compound; symmetry; method; result
monoclinic Hg2ZnTe3; Cc; HSE06; HSE06 BTE lattice thermal conductivity κ_L in the best-conducting direction at 300 K 1.35 W/mK
tetragonal Li3AuO3; P42/mnm; r²SCAN+rVV10; incompressibility 85 GPa
rhombohedral indium(I) sulfide (In2S); R-3m; r2SCAN; "r2SCAN pairing gap variation over the Fermi surface, with spin-orbit correction if any 40 %; London magnetic penetration depth of the defect-free crystal (r2SCAN plus any SOC correction) 73 nm; r2SCAN superconducting coherence length in the clean limit, including any spin-orbit correction 84 nm; product λ⟨ω²⟩ of EPC constant and mean square phonon frequency in r2SCAN, with any SOC correction 135 meV²; ω_log 8.7 meV"
orthorhombic Zr2Co2Ga; Immm; r2SCAN; "max. atomic moment 1.03 μ_B; saturation magnetization 0.23 T; magnitude of the spin polarization at the Fermi level 24 %; magnetic energy difference ΔE = E_other − E_FM (lowest-energy other order) 18 meV per magnetic atom"